PtSeTe/Mo₀.₅W₀.₅S₂ heterobilayer
functional: r2SCAN+rVV10
binding energy: 16.0 meV/Å²
spacing: 3.62 Å
interface dipole: -0.105 eV

rhombohedral Al₂O₃ (0001) covered by hexagonal AcBr₃ (101̄0)
functional: r2SCAN+rVV10
work of separation: 0.394 J/m²
shortest distance across: 2.49 Å
interface dipole: -0.774 eV

Pnna GeAsSe(001) on I41/a CaWO4(001)
functional: r2SCAN+rVV10 with HSE06 band edges
valence offset (film less substrate): 2.22 eV
conduction offset (film less substrate): -1.08 eV

1T-PdTe₂ (0001)/hexagonal SrAs (101̄0)
functional: r2SCAN+rVV10 with HSE06 band edges
remark: this method failed a lab check: a barrier's change between two metals on one substrate
electron barrier: 0.0658 eV
hole barrier: 0.506 eV

N₃Y₂Zr [No. 12]
functional: r²SCAN
density: 6.33 g/cm³
energy above competing phases: 3 meV/atom
cohesive energy: 6.69 eV/atom
states at Fermi level: 0.18 per eV per atom

monolayer MoS2 on Ga(010)
functional: r2SCAN+rVV10
unrelaxed work of separation: 0.567 J/m²
spacing: 2.59 Å
work function of the contact: 4.81 eV

monolayer HfS2 on Ti(11-20)
functional: r2SCAN+rVV10 with HSE06 band edges
remark: the sheet didn't stay whole; this method failed a lab check: a barrier's change between two contacts, against spectra
electron barrier: 0.645 eV
hole barrier: 1.41 eV

Au (111)/AlF₃ (011̄2) interface
functional: r2SCAN+rVV10 with HSE06 band edges
electron barrier: 2.33 eV